DFT results

With DFT-PBEsol, we obtain for the (121) facet of PaSn4 [I4/m] a work function of 3.94 eV.